First-principles data

DFT-HSE06 run on SrCaS2 in P4/mmm, no. 123 finished: computed smallest valence-to-conduction band separation at the same k-point = 3.44 eV